First-principles data

PBEsol gives vanadium at the Si position (site 4 of 4) in monoclinic SiO2 (C2, monoclinic) (5% V doping) a unit cell dimension a of 7.708 Å, a cell parameter along the b axis of 12.01 Å, a unit-cell parameter c of 4.945 Å, an average of the 4 shortest interatomic distances from the doping site of 1.775 Å and a ΔV_atom/V_atom of 1.562 %.
r2SCAN gives Ru at the Au position (Ru(Au)) in A15 Ta3Au (1-in-8 replacement) a unit cell dimension a of 5.200 Å, an average of the 12 shortest interatomic distances from the doping site of 2.862 Å and a ΔV_atom/V_atom of -0.523 %.
r2SCAN gives Ag at the Pd position (Ag(Pd)) (11-fold site) in hexagonal Pd2Ge (P-62m, hexagonal) (5.56% Ag doping) a unit cell dimension a of 6.687 Å, a unit-cell parameter c of 3.515 Å, an average of the 11 shortest interatomic distances from the doping site of 2.854 Å and a ΔV_atom/V_atom of 0.790 %.
r2SCAN predicts that tetragonal K2Na2SeTe (P4mm, tetragonal) has a unit cell dimension a of 4.889 Å and a unit-cell parameter c of 8.005 Å.
r2SCAN predicts that Cu at the Fe position (Cu(Fe)) in tetragonal FeIn2Se4 (I-4, tetragonal) (1-in-5 replacement) has a unit cell dimension a of 5.787 Å, a unit-cell parameter c of 11.51 Å, an average of the 4 shortest interatomic distances from the doping site of 2.431 Å and a ΔV_atom/V_atom of -0.796 %.
PBEsol predicts that Gd substituting for Th in ThRh4B4 (P42/nmc) (1 in 4) has a unit cell dimension a of 5.322 Å, a unit-cell parameter c of 7.468 Å, an average of the 24 shortest interatomic distances from the doping site of 3.074 Å and a ΔV_atom/V_atom of -0.706 %.
PBEsol gives Y at the Pr position (Y(Pr)) in cubic PrPd3S4 (Pm-3n, cubic) (1-in-4 replacement) a unit cell dimension a of 6.616 Å, an average of the 8 shortest interatomic distances from the doping site of 2.832 Å and a ΔV_atom/V_atom of -0.201 %.
r2SCAN gives Zn at the Sn position (Zn(Sn)) in cubic IrSn2 (Fm-3m, cubic) (1-in-16 replacement) a unit cell dimension a of 6.340 Å, an average of the 4 shortest interatomic distances from the doping site of 2.767 Å and a ΔV_atom/V_atom of -1.003 %.
r2SCAN gives rhombohedral Y8ZnAs3Te4 (R-3m, rhombohedral) a unit cell dimension a of 8.435 Å and a unit-cell parameter c of 21.13 Å.
r2SCAN gives Zr5Ge3N (P63/mcm) a unit cell dimension a of 7.995 Å and a unit-cell parameter c of 5.661 Å.
HSE06+D3 gives monoclinic LuInI6 (C2, monoclinic) a unit cell dimension a of 7.410 Å, a cell parameter along the b axis of 12.84 Å, a unit-cell parameter c of 7.549 Å, a ρ of 5.133 g cm⁻³, a mean nearest-neighbour (NN) spacing of 2.935 Å and a conventional-cell β of 108.7 deg.
r2SCAN gives trigonal Cd7ZnS6Se2 (P3m1, trigonal) a unit cell dimension a of 4.161 Å and a unit-cell parameter c of 27.20 Å.
r2SCAN predicts that Re at the W position (Re(W)) in tetragonal Ti3WAl2 (P4/mmm, tetragonal) (1-in-4 replacement) has a unit cell dimension a of 3.230 Å, a unit-cell parameter c of 9.197 Å, an average of the 14 shortest interatomic distances from the doping site of 2.892 Å and a ΔV_atom/V_atom of -0.667 %.
r2SCAN gives Rb5AgAs2 (R-3m) a unit cell dimension a of 5.975 Å and a unit-cell parameter c of 28.16 Å.
r2SCAN predicts that In7GaPAs7 (P1) has a unit cell dimension a of 4.254 Å, a cell parameter along the b axis of 7.369 Å and a unit-cell parameter c of 14.62 Å.
r2SCAN predicts that Ca at the Sc position (Ca(Sc)) in monoclinic La2ScAlO6 (P21/c, monoclinic) (1-in-4 replacement) has a unit cell dimension a of 5.593 Å, a cell parameter along the b axis of 5.587 Å, a unit-cell parameter c of 9.631 Å, an average of the 6 shortest interatomic distances from the doping site of 2.222 Å and a ΔV_atom/V_atom of 2.023 %.
r2SCAN gives Ag at the Y position (Ag(Y)) in tetragonal YSi2 (10% Ag doping) a unit cell dimension a of 3.961 Å, a unit-cell parameter c of 14.65 Å, an average of the 12 shortest interatomic distances from the doping site of 3.055 Å and a ΔV_atom/V_atom of -0.129 %.
r2SCAN gives Sc substituting for Ba in Ruddlesden-Popper Ba2SnO4 (I4/mmm) (1 in 10) a unit cell dimension a of 4.175 Å, a unit-cell parameter c of 13.25 Å, an average of the 9 shortest interatomic distances from the doping site of 2.656 Å and a ΔV_atom/V_atom of 0.307 %.
r2SCAN predicts that Ga at the Pt position (Ga(Pt)) (next to 4 Mo and 8 W) in tetragonal ordered W1.5Mo1.5Pt (P4mm, tetragonal) (1-in-8 replacement) has a unit cell dimension a of 3.955 Å, a unit-cell parameter c of 7.910 Å, an average of the 12 shortest interatomic distances from the doping site of 2.794 Å and a ΔV_atom/V_atom of -0.177 %.
PBEsol gives Hf at the W position (Hf(W)) in orthorhombic WO3 (Pbcn, orthorhombic) (1-in-8 replacement) a unit cell dimension a of 7.698 Å, a cell parameter along the b axis of 7.698 Å, a unit-cell parameter c of 7.698 Å, an average of the 6 shortest interatomic distances from the doping site of 2.037 Å and a ΔV_atom/V_atom of 4.155 %.
PBEsol predicts that monoclinic Ca2PtSi (P21/m, monoclinic) has a unit cell dimension a of 5.456 Å, a cell parameter along the b axis of 4.296 Å, a unit-cell parameter c of 8.332 Å, a ρ of 5.282 g cm⁻³, a mean nearest-neighbour (NN) spacing of 2.658 Å and a conventional-cell β of 102.4 deg.
r2SCAN gives rock-salt PbSe a unit cell dimension a of 6.178 Å, a ρ of 8.062 g cm⁻³, a mean nearest-neighbour (NN) spacing of 3.089 Å and a mean interatomic distance between lead and its 6 nearest neighbouring atoms of 3.089 Å. As measured, PbSe (Fm-3m) has a = 6.125 Å (cubic) and a density of 8.1 g/cm³ (clausthalite, cubic, single crystal).
r2SCAN gives tetragonal HfZr3CN3 (P4mm, tetragonal) a unit cell dimension a of 3.255 Å and a unit-cell parameter c of 9.205 Å.
r2SCAN+rVV10 gives Nb at the Ti position (Nb(Ti)) in monoclinic TiNi2Te3 (P21/m, monoclinic) (1-in-4 replacement) a unit cell dimension a of 7.378 Å, a cell parameter along the b axis of 3.778 Å, a unit-cell parameter c of 10.15 Å, an average of the 10 shortest interatomic distances from the doping site of 2.792 Å and a ΔV_atom/V_atom of 0.298 %.